First-principles data

We ran GGA-PBEsol on P substituting for O in KO2Cl [Cmcm] (12.5% P) and found that its net spin magnetic moment per cell is 1 μB and its maximum local spin moment is 0.283 μB.

We ran r²SCAN+D3(BJ)-ATM on a neutral In vacancy (site 2 of 2) in MgIn2VO6 [R3] (40-atom cell) and found that its net spin magnetic moment per cell is 1 μB and its maximum local spin moment is 0.804 μB.